ZrOSe(100) surface (P4/nmm), 3.6 Å thin film / PBEsol / electron affinity: 4.40 eV
CdCl2-type MnCl2, two-dimensional crystal, 1 layer thick / LDA (remark: not the ground state) / electron affinity: 5.07 eV
LiGaO2(001) surface (I41/amd), 10.7 Å thin film / PBEsol / electron affinity: 4.04 eV
Mo3SSe5 (Cm), two-dimensional crystal, thickness of 2 layers / optB88-vdW (remark: doubtful) / electron affinity: 3.82 eV
Mo3SSe3Te2, neutral selenium vacancy (V_Se) (site 2 of 3) in a sheet, 27 atoms/cell / PBE (remark: doubtful) / electron affinity: 4.34 eV
AgAlCl4 (C2/m), sheet, 2 layers / PBE+D3 / electron affinity: 3.16 eV
Hg6Si2O7 (C2/m), sheet, 1 layer / PBE+D3(BJ) / electron affinity: 3.55 eV
K2S3(100) surface (Cmc21), 14.7 Å thin film / PBE0@PBE / electron affinity: 2.68 eV
PtS2 (P-3m1), sheet, 2 layers / HSEsol / electron affinity: 4.66 eV
Si3N4, slab model of the (0001) surface, approximately 7 Å thick, with P on the outermost N sites / LDA / electron affinity: 4.51 eV
open-framework Si (Si24), (001) slab, H-terminated 12.8 Å slab / HSE06@PBE / electron affinity: 3.62 eV
CsSrBr3(001) surface (Pnma), 4.0 Å thin film / PBEsol / electron affinity: 2.22 eV
Li3Bi(0001) surface (P63/mmc), 8.5 Å thin film / PBEsol / electron affinity: 2.12 eV
Sn3S2Se4 (Cm), two-dimensional crystal, thickness of 2 layers / PBE+D3(BJ) (remark: doubtful) / electron affinity: 5.12 eV
BN (P-6m2), two-dimensional crystal, 1 layer thick / PBE0@PBE / electron affinity: 0.68 eV; vs experiment: BN (cubic, F-43m): electron affinity -0.3 eV
Sn3Ge5S4Se4 (Pm), two-dimensional crystal, 1 layer thick / rev-vdW-DF2 (remark: doubtful) / electron affinity: 4.12 eV